Sr2PtBr8 [C2/m, No. 12] | r²SCAN+rVV10 | avg. Bader vol. (Sr): 20.1 Å3 | avg. Bader vol. (Pt): 16.0 Å3 | avg. Bader vol. (Br): 36.7 Å3